With r²SCAN on HSE06 geometries, we obtain for a F dopant on an O site (F(O)) in HfO2 (Pca2_1, no. 29) (charge 0, spin 1/2, on the O site with 3 Hf at a mean 2.10 Å, about C1 symmetry, nucleus: Hf with 6 O at 2.06 to 2.38 Å and 1 F at 2.19 Å, with the most spin) (remark: hardly checked against measurements for such a metal; this charge is never the stable one; the electron may be partly the host's own; the orbital term is left out, and may be large; the isotropic part lacks core polarization) an isotropic ¹⁷⁷Hf hyperfine coupling a of -12.6 MHz and an axial ¹⁷⁷Hf hyperfine coupling b (A∥ = a + 2b) of 5.07 MHz.